DFT results

Compound  Space group  Functional  Result
C₂₂H₈F₈I₄  P1̄  r2SCAN+rVV10  average net Bader charge per C atom 0.18 e; average net Bader charge per H atom 0.07 e; average net Bader charge per I atom 0.27 e; average net Bader charge per F atom -0.68 e
LaMgPd  Pnma  r²SCAN  bare Drude plasma energy 3.43 eV; minimum unscreened plasma energy over polarizations 2.56 eV; lowest plasmon excitation energy 11.11 eV; LSPR quality factor −ε′/ε″ (λ = 633 nm) 0.34; total solar absorptance of an opaque surface 39 %; daylight transmittance of a 10 nm film 33 %
Ca₂Mg₂Zn  R3̄m  r²SCAN  average net Bader charge per Ca atom 1.23 e; average net Bader charge per Mg atom -0.23 e; average net Bader charge per Zn atom -2.00 e
BaSrIrGe  R3m  r2SCAN+rVV10  electronic density of states at the Fermi level N(E_F) 0.91 per eV per atom
YNi2Ga5  Immm  r²SCAN  electronic density of states at the Fermi level N(E_F) 0.28 per eV per atom
C5H6N4OS  C2/c  r2SCAN+rVV10  effective hole mass m_h along the reciprocal axis a* 7.5 m0; c-axis hole effective mass 13 m0; effective hole mass parallel to b 15 m0
La2Co2Si2C  C2/m  r²SCAN  C11 206 GPa; C12 27.0 GPa; C13 43.4 GPa; C22 200 GPa; C23 78.8 GPa; C33 155 GPa
Lu₃Mg₂CrS₈  R3̄m  r²SCAN  per-atom electron population of the occupied Lu(5d) states 1.9; per-atom electron population of the occupied Lu(4f) states 14; mean energy of the filled lutetium 4f states measured from the valence band edge -3.53 eV; per-atom electron population of the occupied Cr(3d) states 4.6; mean energy of the filled chromium 3d states measured from the valence band edge -1.79 eV; per-atom electron population of the occupied S(3p) states 4.9
C₁₁H₂₄BrNO₂  P1̄  r2SCAN+rVV10  m_e* at 3° from a 3.8 m0
NaTlO  Pmmn  r2SCAN+rVV10  hole DOS effective mass 1.6 m0; 300 K effective density of valence-band states N_V 5.1e+19 cm⁻³; valence-band separation E_v1 − E_v2 1.54 eV
YTa₂Fe₉  R3̄m  r²SCAN  yttrium electric field gradient (V_zz) 3.99 ×10²¹ V/m²; (V_xx − V_yy)/V_zz at the Y site 0.00; tantalum electric field gradient (V_zz) 4.58 ×10²¹ V/m²; (V_xx − V_yy)/V_zz at the Ta site 0.00; magnitude of the Ta quadrupole coupling constant 351 MHz; position of the highest-frequency peak in the tantalum NQR spectrum 75.2 MHz
MoAlP  I4mm  r²SCAN  ε′(633 nm) 32; optical dielectric constant (imaginary part, 633 nm) 13
Mg2NiPdGa4  Amm2  r²SCAN  reflectance at 450 nm 56 %; reflectance at 550 nm 54 %; reflectance at 633 nm 58 %; reflectance at 650 nm 60 %
Sc4MgZnGa2  R-3m  r²SCAN  volume per atom 19.3 Å³/atom
Fe₅Si  Cmmm  r²SCAN  bulk resistivity times mean free path along the axis where the product is largest 11.9 ×10⁻¹⁶ Ω m²; degree of spin polarization of the current 50 %
Yb₅Rh₄Ge₁₀  P4/mbm  r²SCAN  volume per atom 18.9 Å³/atom